Simulation summary

DFT (LDA) gives a (100)-oriented film of Co1 Pd1 (slab thickness ca. 8 Å, Miller indices {110} in the underlying cubic lattice, Ir substitution at the outermost Pd positions) an E_vac − EF of 5.0 eV.

DFT (LDA) predicts that a 2D sheet of orthorhombic antimony selenide (2L) has an EA of 4.6 eV. In experiments on Sb2Se3 (Pnma), the electron affinity is 4.15 eV.

DFT (PBEsol) gives monoclinic Cu3 In2 O6 Sc1 [C2/m, No. 12] a Hill shear modulus of 37.15 GPa and a Hill-averaged Young's modulus of 102.2 GPa.

PBE+D3(BJ) gives the (100) monoclinic Ag1 Al3 surface [C2/m, No. 12] (d_slab = 14.3 Å) (remark: doubtful: it includes the strain energy of another functional's geometry) a γ_surf of 1.1 J m-2.

HSE06@PBE predicts that the (100) monoclinic As1 Ga6 P5 surface [C2, No. 5] (d_slab = 17.6 Å) has a computed bandgap energy of 1.7 eV.

vdW-DF2 predicts that neutral V_In in rhombohedral Al1 C1 In1 Te1 [R3m, No. 160] (28-atom host supercell) has a mean density of states in a window of roughly ±0.4 eV centred on EF of 0.237 states/eV per atom.

DFT (PBEsol) gives the (100) orthorhombic Ga5 P4 Sb1 surface [Imm2, No. 44] (d_slab = 6.0 Å) an EA of 4.8 eV.

HSE06@PBE gives the (11-20) rhombohedral Mg1 Pb1 Se2 surface [R-3m, No. 166] (d_slab = 4.1 Å) a computed Eg^dir of 3.231 eV.

DFT (LDA) predicts that S_I in a sheet of cadmium iodide (+1% in-plane biaxial strain, 7.14% S doping) has a total spin moment per cell of 1 μB and a largest local spin magnetic moment μ_spin of 0.683 μB.

DFT (PBEsol) gives orthorhombic Ge1 Hf1 N4 Si1 [I2_12_12_1, No. 24] a computed bandgap energy of 2.7 eV.

DFT (LDA) gives the (11-20) surface of TaMoCN [P-6m2] (10.8 Å film) an E_vac − EF of 3.7 eV.

DFT (r2SCAN) gives As_P (next to 3 Al and 1 P) in rhombohedral Al1 Ga1 P2 [R3m, No. 160] (site fraction 1/14) a substitution energy of 0.3 eV.

DFT (PBEsol) predicts that Se_As in hexagonal As2 C1 Ca2 Y2 [P-6m2, No. 187] (25% Se-doped) (remark: doubtful) has a mean density of states in a window of roughly ±0.4 eV centred on EF of 0.342 states/eV per atom.

PBE+D4 gives the (11-20) surface of Ga2PAs [P3m1] (3.9 Å film) an ionization potential (IP) of 5.6 eV.

DFT (PBEsol) predicts that Ga_Cd in monoclinic As1 Cd2 P3 [C2, No. 5] (site fraction 1/8) has an a-axis lattice constant of 9.001 Å, a unit-cell parameter b of 7.515 Å, a cell length c of 4.515 Å, an average distance from the impurity site to the 4 nearest atoms of 2.542 Å and a per-atom volume change ΔV/V0 of -0.870 %.

r2SCAN+rVV10+SOC gives monoclinic N2 Ti1 Zr1 [P2/m, No. 10] a mean density of states in a window of roughly ±0.4 eV centred on EF of 0.365 states/eV per atom.

DFT (LDA) predicts that the (001) PbCl2-type thorium disulfide surface [Pnma, No. 62] (d_slab = 8.6 Å) has an EA of 4.1 eV.

DFT (LDA) gives monoclinic As2 Mg1 O6 [C2/m, No. 12] an average volume per atom of 12 Å^3/atom.

r2SCAN+D4 predicts that neutral V_Se in triclinic Bi1 Sb1 Se1 Te2 [P-1, No. 2] (supercell size: 30 atoms, reference: pure elements) (remark: doubtful: it includes the strain energy of another functional's geometry) has an E_f of 2.0 eV.

GFN1-xTB (tight binding) gives Sn2GeSi [R-3m] a Hill shear modulus of 17.38 GPa, a Hill-averaged Young's modulus of 46.84 GPa, a C11 of 68.34 GPa, a C12 of 36.00 GPa, a C13 of 39.19 GPa and a C33 of 103.7 GPa.

DFT (PBE) predicts that neutral V_Si (site 2 of 2) in monoclinic Ge1 N4 Si2 [P2_1/m, No. 11] (supercell size: 28 atoms, reference: pure elements) has an E_f of 11.3 eV.

DFT (LDA) gives neutral V_Te in rhombohedral Ag1 Bi1 Se1 Te1 [R3m, No. 160] (28-atom host supercell) a computed widest gap in the density of states around EF of 0.241 eV and a computed HOMO-LUMO gap of 0.241 eV.

PET-OMat-S (machine-learned potential) gives the (100) monoclinic Fe1 Ni1 surface [C2, No. 5] (d_slab = 6.0 Å) a γ_surf of 2.0 J m-2.

DFT (LDA) gives the (11-20) trigonal Al2 In1 N4 Sc1 surface [P3m1, No. 156] (d_slab = 5.0 Å) (remark: doubtful: it includes the strain energy of another functional's geometry) a γ_surf of 1.9 J m-2.